With DFT (PBE), we obtain for a neutral Se vacancy (site 5 of 7) in W4Se7Te (P3m1) (36-atom cell, from the pure elements) (remark: doubtful: it includes the strain energy of another functional's geometry) an E_form of 2.58 eV.